{"compound": "MgPt2Al", "space_group": "P4/mmm", "method": "HSE06", "remark": "doubtful: it includes the strain energy of another functional's geometry", "formation energy per atom [eV atom⁻¹]": -1.12}
{"compound": "Al2TaNbO8", "space_group": "C2, no. 5", "system": "V_{O}[0] (site 2 of 4), 24-atom simulation cell, with respect to the elemental phases", "method": "GGA-PBEsol", "E_f [eV]": 5.42}
{"compound": "SiSO", "space_group": "I212121, no. 24", "method": "r²SCAN", "Hill shear modulus [GPa]": 29.64, "E_VRH [GPa]": 69.40, "Poisson's ratio (Voigt–Reuss–Hill average)": 0.171, "isotropic aggregate VP [km/s]": 5.718, "polycrystalline shear wave velocity [km/s]": 3.603, "θD from elastic constants [K]": 446.7}
{"compound": "La2MnIr4As3", "space_group": "C222, no. 21", "system": "Pb_{As} (4-fold site), 1 of 9 replaced", "method": "r²SCAN", "remark": "not the ground state", "density of states N(E) averaged over approximately EF ± 0.4 eV [states/eV per atom]": 0.502, "spin polarisation in the vicinity of the Fermi level [%]": -9.78, "net μ_spin per cell [Bohr magnetons]": 12.62, "max. atomic spin moment ms [Bohr magnetons]": 4.004}